First-principles data

Within r2SCAN+rVV10, YEr2Tl3S6 [C2/m, monoclinic] is found to have an Er–S nearest-neighbor distance of 2.72 angstrom, an Y–S nearest-neighbor distance of 2.74 angstrom and a Tl–S nearest-neighbor distance of 3.20 angstrom.

TiMnNaS4 [P2/m, monoclinic] was studied in r2SCAN meta-GGA, where its Ti–S nearest-neighbor distance equals 2.40 angstrom, its Mn–S nearest-neighbor distance equals 2.44 angstrom and its Na–S nearest-neighbor distance equals 2.88 angstrom.